r2SCAN+rVV10//rev-vdW-DF2 gives CH₃NCH adsorbate on NiAl(100), Al-terminated (remark: the same calculation in rev-vdW-DF2 missed its lab check) a formation energy (against CH4(g), NH3(g) and H2(g)) of 0.88 eV.

DFT (r2SCAN) predicts that interstitial H near the interface of SiO2 on the polar faces of 4H-SiC (model 3) (4.9 Å into the 4H-SiC from interface 1, the Si face, (0001), of 4H-SiC against SiO2, bonded to 1 C + 1 Si at charge +1, bonded to 3 Si at charge -1, Fermi level at the VBM of 4H-SiC, against H2 molecules) (remark: one site in one model; not checked against measurements) has a formation energy (charge +1) of 0.94 eV, a formation energy (charge 0) of 2.89 eV and a formation energy (charge -1) of 3.80 eV.

hybrid DFT (HSE06) gives interstitial H near the interface of orthorhombic HfO2(100) on amorphous SiO2 (6.1 Å into the orthorhombic HfO2 from interface 2, bonded to 1 O at charge +1, bonded to 2 Hf at charge -1, Fermi level at the VBM of orthorhombic HfO2, against H2 molecules) (remark: one site in one model; its depth differs with its charge; not checked against measurements) a formation energy (charge +1) of -2.80 eV.

RPBE//rev-vdW-DF2 predicts that atomic P adsorbed on Al/Cu-terminated θ-CuAl2(101) (remark: the same calculation in rev-vdW-DF2 missed its lab check) has a formation energy (against PH3(g) and H2(g)) of -0.47 eV.

HISS gives In_Al point defect close to the interface of amorphous Al₂O₃ on amorphous In₃GaZn₂O₈ (4.5 Å into the amorphous Al2O3 from interface 2, at a site bonded to 5 O, Fermi level at the VBM of amorphous In3GaZn2O8, against tetragonal In and fcc Al) (remark: one site in one model; a hybrid's energy for a metal is a doubtful reference; not checked against measurements) a formation energy (charge 0) of 4.22 eV.

rev-vdW-DF2 gives SiHI₂ on Co/Si-terminated CoSi(100) in the presence of preadsorbed PF₃ (4.3 × 10¹⁴ cm⁻²) (surface cell area 1.17 nm²) (remark: this method missed its lab check on clean surfaces) a formation energy (against HI(g), SiH4(g) and H2(g)) of -2.07 eV and a change in adsorption energy from the clean surface (positive if weaker) of 1.77 eV.

r2SCAN+rVV10//rev-vdW-DF2 predicts that Al(Me-amd)(C₂H₅) on the Al-terminated Ni₂Al₃(10-11) surface (Me-amd: N,N'-dimethylacetamidinate) (remark: the same calculation in rev-vdW-DF2 missed its lab check) has a formation energy (against Al(s), CH4(g), NH3(g) and H2(g)) of 3.18 eV.

rev-vdW-DF2 gives Cu(cod) adsorbed on Al/Cu-terminated η2-CuAl(001) (axes b < c < a) (cod: 1,5-cyclooctadiene) (remark: this method missed its lab check) a formation energy (against Cu(s), CH4(g) and H2(g)) of 7.22 eV.

r2SCAN+rVV10//rev-vdW-DF2 predicts that OOH adsorbed on the (110) face of molybdenum with an existing adlayer of 2.3 EtCp/nm² (surface cell area 1.75 nm²) (remark: the same calculation in rev-vdW-DF2 missed its lab check on clean surfaces; includes a transfer of charge that depends on the cell, and is probably overstated; an adsorbed state may be short-lived; only a state on top of the layer, and a chemisorbed one may have been missed) has a formation energy (against H2O(g) and H2(g)) of 4.61 eV.

rev-vdW-DF2 predicts that CH₃CC on Al-terminated D0₂₃-ZrAl₃(110) (remark: this method missed its lab check) has a formation energy (against CH4(g) and H2(g)) of 3.51 eV.

RPBE//rev-vdW-DF2 predicts that Al(CH3)2 adsorbed on Al-terminated γ-TiAl(110) precovered with 4.4 N(CH3)2 per nm² (surface cell area 1.37 nm²) (remark: the same calculation in rev-vdW-DF2 missed its lab check on clean surfaces; the layer rearranges into a higher form than its reference, and a lower one may exist) has a formation energy (against Al(s), CH4(g) and H2(g)) of 2.11 eV.

HISS predicts that As_Si near the SiO₂/Si₃N₄ interface (1.1 Å into the amorphous SiO2 from interface 2, at a site bonded to 1 N + 3 O, Fermi level at the VBM of amorphous Si3N4, against grey As and Si) (remark: one site in one model; not checked against measurements) has a formation energy (charge +1) of 4.31 eV, a formation energy (charge 0) of 5.80 eV and a formation energy (charge -1) of 7.46 eV.

HSE06 (relaxed in HSE06) predicts that interstitial F in amorphous In-Ga-Zn oxide (In:Ga:Zn = 2:2:1) (at a site where it rests at charge -1 as a fluoride ion, with F bonded to In at 2.18 Å, In at 2.32 Å, Fermi level at the conduction band minimum, against ½F2) (remark: a learned potential made the glass; not checked against measurements; one site in one model) has a formation energy (charge -1) of -3.33 eV.

HISS gives interstitial O near the orthorhombic Hf₀.₅Zr₀.₅O₂(100)/amorphous SiO₂ interface (0.4 Å into the orthorhombic Hf0.5Zr0.5O2 from interface 1, bonded to 1 Hf + 2 O at charge +2, bonded to 1 Hf + 1 Si + 1 Zr at charge -2, Fermi level at the VBM of orthorhombic Hf0.5Zr0.5O2, against O2 molecules) (remark: one site in one model; the defect moves or rebonds away from this site; not checked against measurements) a formation energy (charge 0) of 1.17 eV, a formation energy (charge -1) of 4.31 eV and a formation energy (charge -2) of 6.49 eV.

r2SCAN+rVV10//rev-vdW-DF2 predicts that CH3CH2O adsorbed on Ru(0001) precovered with 1.3 hfac per nm² (1.59 nm² cell, hfac: hexafluoroacetylacetonate) (remark: the same calculation in rev-vdW-DF2 missed its lab check on clean surfaces) has a formation energy (against CH4(g), H2O(g) and H2(g)) of 0.56 eV.

HISS gives interstitial Ga near the a-Al₂O₃/a-InGa₃Zn₂O₈ interface (1.8 Å into the amorphous InGa3Zn2O8 from interface 1, bonded to 4 O at charge +3, bonded to 3 O + 1 Zn at charge +1, Fermi level at the VBM of amorphous InGa3Zn2O8, against α-Ga) (remark: one site in one model; includes a wider rearrangement of the stack; not converged with the cell's size; an unsure charge correction; its depth differs with its charge; a hybrid's energy for a metal is a doubtful reference; not checked against measurements) a formation energy (charge +3) of -10.36 eV.